| compound | symmetry | system | method | remark | result |
|---|---|---|---|---|---|
| tetragonal GaAgAu₂ | I4/mmm | in the unit cell of Pt₂AgGa | PBEsol | - | N(E) within ~0.2 eV of EF 0.311 states/eV per atom |
| rhombohedral NbBSe | R3̄m | ε_[11̄00] = +0.75%, uniaxial | rVV10 | - | N(E) within ~0.2 eV of EF 0.246 states/eV per atom; E_strain 0.658 meV per atom; uniaxial normal stress (compression negative) 1.781 GPa |
| monoclinic PtNi₃Ti | Cm | - | PBEsol | - | bulk modulus B 225 GPa |
| tetragonal Ga₇NP₆ | I4̄m2 | - | PBEsol | - | E_f -0.34 eV atom⁻¹ |
| tetragonal CuPdPO | P4/nmm | - | PBEsol | without LO-TO splitting | highest-frequency Γ mode without LO–TO splitting 501 cm⁻¹ |
| Sn3Si | Pmma | - | r²SCAN | - | calculated band gap 0.00 eV |
| orthorhombic TiGeO₄ | Pmma | superlattice with 2/2 periodicity | PBEsol | - | volume per atom 11.0 Å3/atom |
| CsRbOsO2F4 | Cm | - | HSE06 | - | calculated Eg (direct) 3.187 eV |